First-principles data

According to rev-vdW-DF2, the (110) surface of VAl3 in I4/mmm (outer planes as cut: Al2/AlV/Al2/AlV at depths of 0.0/1.3/2.7/4.0 Å, axes: 3.8 × 3.8 × 8.3 Å) (remark: not checked against measurements) has a surface energy (at mid-range chemical potentials) of 1.49 J/m2, a surface energy (Al-poor limit) of 1.62 J/m2 and a surface energy (Al-rich limit) of 1.36 J/m2.
At the PBEsol level, Ir5Mg2SiB2 in P4/mbm, tetragonal (at the r2SCAN equilibrium geometry) shows a product of bulk resistivity and electron mean free path for current along a, with constant mean free path of 34.7 ×10⁻¹⁶ Ω m², a ρλ along the c axis at constant λ of 17.0 ×10⁻¹⁶ Ω m² and a resistivity × mean free path (constant MFP, based on direction-averaged conductivity) of 25.8 ×10⁻¹⁶ Ω m².